First-principles data

Ta₂WMo (P4mm) by r2SCAN → cell volume per atom 16.8 Å³ per atom
SmRh₂Si₂ (Fmmm) by PBEsol → cell volume per atom 16.5 Å³ per atom
Ru₄SbAs₃S₄ (P1) by PET-OMAD-S (machine-learned potential) → cell volume per atom 16.5 Å³ per atom
W₂S₃Se (P2₁/m) by rev-vdW-DF2 → cell volume per atom 18.7 Å³ per atom
ZrTi₃Ta₄Ge₄ (Amm2) by r2SCAN → cell volume per atom 17.5 Å³ per atom
Ni₂PdSn₄ (C2/m) by r2SCAN → cell volume per atom 19.1 Å³ per atom
1T''-VTe₂ by rVV10 → cell volume per atom 25.7 Å³ per atom
Ca₂SnSiO₆ (C2/m) by PBEsol → cell volume per atom 10.7 Å³ per atom
WIr₂Al (P4/mmm) by r2SCAN → cell volume per atom 14.1 Å³ per atom
CsMnBiCl₆ (P312) by HSE06 → cell volume per atom 35.7 Å³ per atom
InSbS₂ (R-3m) by PBEsol → cell volume per atom 24.3 Å³ per atom
BeAg₂SiSe₄ (I-4) by SevenNet-l3i5 (machine-learned potential) → cell volume per atom 23.0 Å³ per atom
Mg₂TaPd₉ (P4/mmm) by r2SCAN → cell volume per atom 15.2 Å³ per atom
HfTaC₂ (P4/nmm) by SevenNet-l3i5 (machine-learned potential) → cell volume per atom 11.9 Å³ per atom
Rh3Ni (Pm-3m) by PET-OMat-S (machine-learned potential) → cell volume per atom 13.4 Å³ per atom
Cs2BaZn2S4 (C2/m) by PET-OMat-S (machine-learned potential) → cell volume per atom 31.3 Å³ per atom